{"formula": "Cu2InAlSe3S(10-1) slab", "sg": "P1, No. 1", "xc": "r2SCAN", "surface energy [J/m²]": 0.46}
{"formula": "Ga2Zr5N3(01-15) slab", "sg": "R-3m, No. 166", "xc": "r2SCAN", "surface energy [J/m²]": 1.65}
{"formula": "MnPd5(11-21) slab", "sg": "P-62m, No. 189", "xc": "r2SCAN", "surface energy [J/m²]": 1.61}
{"formula": "LiMgH3(10-14) slab", "sg": "R3c, No. 161", "xc": "r2SCAN", "surface energy [J/m²]": 0.73}
{"formula": "PbCu2Se2S(010) slab", "sg": "Cmc2_1, No. 36", "xc": "r2SCAN", "surface energy [J/m²]": 0.22}
{"formula": "Ti6O(11-22) slab", "sg": "P-31c, No. 163", "xc": "r2SCAN", "surface energy [J/m²]": 2.07}
{"formula": "Fe5B3(213) slab", "sg": "I4/mcm, No. 140", "xc": "r2SCAN", "surface energy [J/m²]": 2.59}
{"formula": "La3Th3Si4", "sg": "Amm2", "case": "(131) surface", "xc": "r2SCAN", "surface energy [J/m²]": 1.11}